DFT results

Sc$_{3}$LaSi$_{3}$ (space group Cmcm)
functional: r2SCAN meta-GGA
formation energy from the elements: -0.69 eV per atom

orthorhombic NdCoO3 (space group Pnma)
functional: r2SCAN+U
formation energy from the elements: -2.50 eV per atom

spinel Zr$_{3}$N$_{4}$
functional: r2SCAN meta-GGA
formation energy from the elements: -1.76 eV per atom

NbTaSi$_{2}$N$_{6}$ (space group Pmm2)
functional: r2SCAN meta-GGA
formation energy from the elements: -1.05 eV per atom

GeTcO$_{4}$ (space group P2/c)
functional: r2SCAN meta-GGA
formation energy from the elements: -1.70 eV per atom

VGa$_{2}$CoTe$_{6}$ (space group R$\bar{3}$m)
functional: r2SCAN+rVV10
formation energy from the elements: -0.33 eV per atom

ZnRu$_{16}$V$_{6}$Ta$_{2}$Ge$_{7}$ (space group Fm$\bar{3}$m)
functional: r2SCAN meta-GGA
formation energy from the elements: -0.43 eV per atom

PtSmGeBr$_{7}$ (space group P$\bar{1}$)
functional: r2SCAN+rVV10
formation energy from the elements: -1.14 eV per atom